| Crystal | Symmetry | Case | Method | Remark | Ionization potential [eV] | expt. |
|---|---|---|---|---|---|---|
| LaN2OTa | Fmmm | (110) surface plane, t_film = 11.2 Å | HSEsol | - | 5.39 | - |
| aluminum selenide | Cc | (010) surface plane, t_film = 6.7 Å | PBE0@PBE | - | 6.80 | - |
| hexagonal lithium iodide | - | (10-10) surface plane, t_film = 11.9 Å | TPSS | - | 6.65 | LiI (Fm-3m): ionisation energy 7.3 eV (photoemission threshold) |
| brucite H2MgO2 | - | two-dimensional (2D) nanosheet, thickness 1 layer | PBE0@PBE | - | 6.28 | - |
| PbSnTe2 | R-3m | (11-20) surface plane, t_film = 9.2 Å | BLYP | - | 4.39 | - |
| ScInO3 | R-3 | (11-20) surface, 10.7 Å film | DFT (LDA) | - | 6.89 | - |
| lead(II) oxide | - | two-dimensional (2D) nanosheet | r²SCAN+rVV10 | - | 4.87 | - |
| gallium arsenide | - | (110) surface plane, t_film = 16.3 Å | DFT-r2SCAN | - | 5.19 | ionisation energy 5.5 eV (zinc blende, single crystal, (110) face, cleaved in UHV) |
| lautite (AsCuS) | - | (100) surface plane, t_film = 11.3 Å | DFT-PBEsol | - | 4.38 | - |
| AlBN2 | R3m | (11-20) surface plane, t_film = 8.5 Å | DFT-r2SCAN | - | 5.21 | - |
| Sb2Se2SnTe2 | R3m | two-dimensional (2D) nanosheet, thickness 1 layer | DFT-HSE06 | doubtful | 5.24 | - |
| AsBiSeTe2 | - | two-dimensional (2D) nanosheet | DFT-PBEsol | doubtful | 5.47 | - |
| Al2CO | P-6m2 | (11-20) surface, 8.7 Å film | DFT-PBEsol | - | 5.17 | - |
| MoS3Se3W2 | - | two-dimensional (2D) nanosheet | DFT-HSE06 | doubtful | 5.73 | - |
| AlAs3Ga2 | Imm2 | (010) surface plane, t_film = 18.1 Å | HSE06@PBE | - | 5.45 | - |
| 2H-copper indium oxide | P6_3/mmc | (11-20) surface plane, t_film = 5.0 Å | r²SCAN+rVV10 | - | 4.56 | - |
| wurtzite SnC | P63mc | (11-20) surface, 7.1 Å film, hydrogen-capped | DFT-PBE | - | 4.77 | - |
| epsilon-InSe | P-6m2 | sheet, 1 layer | DFT (LDA) | - | 6.22 | - |
| Al4AsP3 | R3m | (11-20) surface plane, t_film = 7.9 Å | PBE+D3(BJ) | - | 5.63 | - |
| AlInSe2 | - | two-dimensional (2D) nanosheet | DFT-HSE06 | doubtful | 6.61 | - |
| InAlSb2 | R3m | (11-20) surface, 6.7 Å film | DFT-HSE06 | - | 5.12 | - |
| Al2PSb | R3m | (11-20) surface plane, t_film = 4.1 Å | LAK | - | 5.73 | - |
| PbF2 | Fm-3m | (111) surface, 6.9 Å film | rSCAN | - | 6.97 | - |
| orthorhombic bismuth trifluoride | - | (100) surface plane, t_film = 9.8 Å | WC | - | 7.33 | - |